Computed values

- SrRh4Si3 [P4/mmm], neutral Si-on-Rh antisite, 32-atom cell: r2SCAN electronic DOS in a window of about ±0.4 eV centered on the Fermi energy 0.354 states/eV per atom
- Ir14PtAl3 [Cmmm], middle pair: PBEsol electronic DOS in a window of about ±0.4 eV centered on the Fermi energy 0.854 states/eV per atom, pair interaction energy E$_{int}$ (negative values indicate attraction) -0.006 eV
- K$_{2}$TaSnO$_{6}$ [Fm-3m, cubic], neutral missing O atom (v$_\text{O}$), 30 atoms per supercell: mBEEF electronic DOS in a window of about ±0.4 eV centered on the Fermi energy 0.387 states/eV per atom
- PuAl$_{3}$ [Pm-3m, cubic], neutral missing Al atom (v$_\text{Al}$), 32 atoms per supercell: HSE06 (remark: not the ground state) electronic DOS in a window of about ±0.4 eV centered on the Fermi energy 0.347 states/eV per atom, DOS spin polarization near E$_{F}$ -1.07 %, total spin moment m$_{s}$ of the cell 41.72 μB, maximum local spin moment 4.782 μB
- Pt2NiZn [P4/mmm], Ag substituting for Ni, 1 in 8: r²SCAN+rVV10 electronic DOS in a window of about ±0.4 eV centered on the Fermi energy 0.624 states/eV per atom, DOS spin polarization near E$_{F}$ -41.91 %, total spin moment m$_{s}$ of the cell 8.97 μB, maximum local spin moment 0.963 μB
- LaCu2Zn2 [I4/mmm]: HISS electronic DOS in a window of about ±0.4 eV centered on the Fermi energy 0.516 states/eV per atom
- Ta$_{2}$Mo$_{5}$ [R-3m, rhombohedral]: r²SCAN+SOC electronic DOS in a window of about ±0.4 eV centered on the Fermi energy 0.459 states/eV per atom
- CaTaNi4Pd2 [P-4m2]: r2SCAN electronic DOS in a window of about ±0.4 eV centered on the Fermi energy 0.779 states/eV per atom, ΔE$_{mix}$ vs. P4/mmm CaTaPd$_{6}$ and P4/mmm CaTaNi$_{6}$ 32.02 meV atom⁻¹
- Co$_{13}$Ni$_{3}$ [Amm2, orthorhombic]: PBEsol electronic DOS in a window of about ±0.4 eV centered on the Fermi energy 0.957 states/eV per atom, DOS spin polarization near E$_{F}$ -55.77 %, maximum local spin moment 1.666 μB
- gamma2-Mn5Al8 [R3m], Hf substituting for Mn (next to 3 Al and 9 Mn), 1 in 10: r2SCAN electronic DOS in a window of about ±0.4 eV centered on the Fermi energy 0.502 states/eV per atom, DOS spin polarization near E$_{F}$ -26.36 %, total spin moment m$_{s}$ of the cell 24.04 μB, maximum local spin moment 3.162 μB
- TaIrSi [Pnma, orthorhombic], neutral missing Ir atom (v$_\text{Ir}$), 24 atoms per supercell: HSE06 electronic DOS in a window of about ±0.4 eV centered on the Fermi energy 0.264 states/eV per atom
- Sc$_{4}$SiAsS$_{2}$ [P2/m, monoclinic], Zn-for-Si substitution (Zn$_\text{Si}$), site fraction 1/4: AM05 electronic DOS in a window of about ±0.4 eV centered on the Fermi energy 0.363 states/eV per atom
- SrMg$_{2}$Zn$_{2}$Ge$_{2}$ [R-3m, rhombohedral]: PBEsol+D3(BJ) electronic DOS in a window of about ±0.4 eV centered on the Fermi energy 0.240 states/eV per atom
- BaZn$_{6}$Si$_{2}$ [P4/mmm, tetragonal], Hg-for-Zn substitution (Hg$_\text{Zn}$) (12-fold site), site fraction 1/24: optPBE-vdW (remark: doubtful) electronic DOS in a window of about ±0.4 eV centered on the Fermi energy 0.285 states/eV per atom
- W$_{3}$VS$_{7}$Se [Pm, monoclinic], neutral missing S atom (Va$_\text{S}$) (site 2 of 7), 24 atoms per supercell: r2SCAN electronic DOS in a window of about ±0.4 eV centered on the Fermi energy 0.307 states/eV per atom
- CaMnIrGe2 [I-4m2], Ni substituting for Ir, 20% Ni: vdW-DF2 electronic DOS in a window of about ±0.4 eV centered on the Fermi energy 0.573 states/eV per atom, DOS spin polarization near E$_{F}$ -25.61 %, total spin moment m$_{s}$ of the cell 11.52 μB, maximum local spin moment 2.402 μB
- Nb$_{5}$Ru$_{3}$ [P4/mmm, tetragonal]: r²SCAN+rVV10 electronic DOS in a window of about ±0.4 eV centered on the Fermi energy 1.072 states/eV per atom
- La$_{4}$Ir$_{3}$Cu [Pmm2, orthorhombic], neutral La-on-Ir antisite (La$_\text{Ir}$) (site 1 of 3), 32 atoms per supercell: r2SCAN electronic DOS in a window of about ±0.4 eV centered on the Fermi energy 0.671 states/eV per atom
- Ti$_{5}$Al$_{2}$CN$_{2}$ [R-3m, rhombohedral], Zr-for-Ti substitution (Zr$_\text{Ti}$) (next to 6 N), site fraction 1/20: HSE06 electronic DOS in a window of about ±0.4 eV centered on the Fermi energy 0.337 states/eV per atom
- Nb$_{4}$O$_{5}$ [P4$_{2}$/nmc, tetragonal], Bi-for-Nb substitution (Bi$_\text{Nb}$), site fraction 1/16: optPBE-vdW electronic DOS in a window of about ±0.4 eV centered on the Fermi energy 0.347 states/eV per atom
- β-MoGe$_{2}$, Sr-for-Mo substitution (Sr$_\text{Mo}$), site fraction 1/9: r²SCAN+SOC electronic DOS in a window of about ±0.4 eV centered on the Fermi energy 0.268 states/eV per atom
- Mg14SiSb [P-6m2], Li substituting for Mg (next to 10 Mg and 2 Sb), 2.38% Li: optB88-vdW electronic DOS in a window of about ±0.4 eV centered on the Fermi energy 0.349 states/eV per atom
- rock salt InSe [Fm-3m, cubic], Li-for-In substitution (Li$_\text{In}$), site fraction 1/16: PBEsol electronic DOS in a window of about ±0.4 eV centered on the Fermi energy 0.391 states/eV per atom
- Ni$_{2}$CuIn$_{2}$ [P-3m1, trigonal], Mn-for-Cu substitution (Mn$_\text{Cu}$), site fraction 1/6: HSE06 electronic DOS in a window of about ±0.4 eV centered on the Fermi energy 0.363 states/eV per atom, DOS spin polarization near E$_{F}$ -2.07 %, total spin moment m$_{s}$ of the cell 4.683 μB, maximum local spin moment 4.289 μB
- Hf$_{4}$Zr$_{3}$N$_{8}$ [C2/m, monoclinic], Mo-for-Zr substitution (Mo$_\text{Zr}$) (site 2 of 2), site fraction 1/6: N12 electronic DOS in a window of about ±0.4 eV centered on the Fermi energy 0.272 states/eV per atom
- D019 Ti$_{3}$Sn [P6$_{3}$/mmc, hexagonal]: r2SCAN electronic DOS in a window of about ±0.4 eV centered on the Fermi energy 1.116 states/eV per atom
- Pt$_{2}$Pd$_{5}$ [C2/m, monoclinic]: HSE06 electronic DOS in a window of about ±0.4 eV centered on the Fermi energy 1.244 states/eV per atom
- L12 Ni3Fe [Pm-3m], Sb substituting for Ni, 1 in 24: PBEsol electronic DOS in a window of about ±0.4 eV centered on the Fermi energy 0.955 states/eV per atom, DOS spin polarization near E$_{F}$ -60.99 %, total spin moment m$_{s}$ of the cell 36.77 μB, maximum local spin moment 2.908 μB
- AlB$_{2}$N$_{2}$P [P3m1, trigonal], Si-for-N substitution (Si$_\text{N}$) (site 2 of 4), Si doping level: 25%: rVV10 electronic DOS in a window of about ±0.4 eV centered on the Fermi energy 0.122 states/eV per atom
- Ca2Ir4ZnP3 [P-4m2], neutral Ca interstitial, 30-atom cell: rev-vdW-DF2 electronic DOS in a window of about ±0.4 eV centered on the Fermi energy 0.370 states/eV per atom
- AgCu$_{2}$Al [P4mm, tetragonal], neutral missing Cu atom (v$_\text{Cu}$) (8-fold site), 32 atoms per supercell: BEEF-vdW electronic DOS in a window of about ±0.4 eV centered on the Fermi energy 0.280 states/eV per atom
- WPd$_{12}$Sn$_{3}$ [P4/mmm, tetragonal], neutral missing Pd atom (v$_\text{Pd}$) (site 5 of 5), 32 atoms per supercell: HSE06 electronic DOS in a window of about ±0.4 eV centered on the Fermi energy 0.414 states/eV per atom